First-principles data

Calculations on a neutral Ti vacancy in VTiSi2 [Pmmm] (32-atom cell) with r2SCAN meta-GGA yield a near-Fermi-level density of states (DOS, window half-width ≈ 0.4 eV) of 0.629 states/eV per atom.

With WC, we obtain for Ir replacing Pt (IrPt) (next to 4 Co and 8 Cu) in Co3Pt2Cu3 [#99] (with 25% iridium) a near-Fermi-level density of states (DOS, window half-width ≈ 0.4 eV) of 0.918 states/eV per atom, an electron spin polarization in an energy window around E_F of -43.40 %, a total magnetic moment per cell of 11.93 Bohr magnetons and a maximum local spin moment of 1.739 Bohr magnetons.

Calculations on a neutral vacant Ti site (VTi) (site 1 of 3) in Ti3AlO6 [#146] (40-atom simulation cell) with GFN1-xTB (tight binding) yield a near-Fermi-level density of states (DOS, window half-width ≈ 0.4 eV) of 0.311 states/eV per atom.

With DFT-LDA, we obtain for HfTiSi2 [#11] (at a (001) biaxial strain of -0.8%, indices referred to the ordered structure's axes) (remark: doubtful: the average over energy may be far from the value at the Fermi level itself, and can even change the other way) a near-Fermi-level density of states (DOS, window half-width ≈ 0.4 eV) of 0.356 states/eV per atom.

With DFT-LDA, we obtain for Au substituting for Ag in Lu2AgTl [Fm-3m] (25% Au) a near-Fermi-level density of states (DOS, window half-width ≈ 0.4 eV) of 0.720 states/eV per atom.

Calculations on NbWSe4 [P-3m1] with DFT-LDA yield a near-Fermi-level density of states (DOS, window half-width ≈ 0.4 eV) of 0.405 states/eV per atom.

With DFT (PBEsol), we obtain for W replacing Ta (W_Ta) in C15 Laves phase TaV2 (1 out of 8) (remark: doubtful) a near-Fermi-level density of states (DOS, window half-width ≈ 0.4 eV) of 0.904 states/eV per atom.

Calculations on Pd at a substitutional site (PdPt) in face-centered cubic platinum (1 out of 27) with AM05 yield a near-Fermi-level density of states (DOS, window half-width ≈ 0.4 eV) of 1.558 states/eV per atom.

Calculations on GeC3Si6 [#8] with DFT (PBEsol) yield a near-Fermi-level density of states (DOS, window half-width ≈ 0.4 eV) of 0.127 states/eV per atom.

With DFT (PBEsol), we obtain for beta-nickel monoaluminide a near-Fermi-level density of states (DOS, window half-width ≈ 0.4 eV) of 0.432 states/eV per atom and a Γ-point frequency of the computational cell's topmost phonon branch of 359.0 cm^-1.

With DFT (PBE), we obtain for SnGe2 [#164] (remark: doubtful) a near-Fermi-level density of states (DOS, window half-width ≈ 0.4 eV) of 0.089 states/eV per atom.

Calculations on NaLaNi4Si2 [#187] with DFT (PBEsol) yield a near-Fermi-level density of states (DOS, window half-width ≈ 0.4 eV) of 0.639 states/eV per atom.

With optB88-vdW, we obtain for Ga2NP [#160] a near-Fermi-level density of states (DOS, window half-width ≈ 0.4 eV) of 0.068 states/eV per atom.

With DFT (PBEsol), we obtain for Mo substituting for W (next to 10 Si) in W2GeSi3 [Cmmm] (1 in 8) a near-Fermi-level density of states (DOS, window half-width ≈ 0.4 eV) of 0.163 states/eV per atom.

With vdW-DF-C09, we obtain for Fe replacing Cr (FeCr) in NaCl-type chromium monotelluride (1 out of 16) a near-Fermi-level density of states (DOS, window half-width ≈ 0.4 eV) of 0.547 states/eV per atom, an electron spin polarization in an energy window around E_F of 48.59 %, a total magnetic moment per cell of 63.02 Bohr magnetons and a maximum local spin moment of 4.061 Bohr magnetons.

With WC, we obtain for Co2NiSi6 [#164] a near-Fermi-level density of states (DOS, window half-width ≈ 0.4 eV) of 0.234 states/eV per atom.